DFT results

According to r²SCAN+U+rVV10, Cu16Al16Si4O41 (space group P1) has a heat of formation of -2.43 eV/atom.
According to r²SCAN, against HSE06's band edges, H_i in Ag2SiTe3 (space group Cmc21, no. 36) has a donor transition level below the conduction band minimum of 0.94 eV, an acceptor ionization energy of 0.31 eV, an ionization energy of the deepest defect level, measured from the nearer band edge of 0.31 eV and a defect formation energy of interstitial hydrogen in the +1 charge state for E_F at the top of the valence band of 1.05 eV.
According to DFT-r2SCAN, L12 TiPt3 (space group Pm-3m) has a bulk modulus B of 259 GPa.
At the DFT-r2SCAN level, Sr2MgAlB3O9 (space group P63/m, no. 176) shows a heat of formation of -2.83 eV/atom.